Calculated properties

[rev-vdW-DF2] Zn(C2H5)(hfac)(ads) on Ir(111), hfac: hexafluoroacetylacetonate (remark: some starts fell apart, so it may be short-lived): d(Zn_ads–Ir_surf), shortest = 2.52 angstrom, d(C_ads–Ir_surf), shortest = 2.16 angstrom, d(O_ads–Ir_surf), shortest = 2.11 angstrom, Zn–C bond length in the adsorbate = 2.34 angstrom, longest C–C bond in the adsorbed species = 1.55 angstrom, maximum Zn–O bond distance in the adsorbate = 2.12 angstrom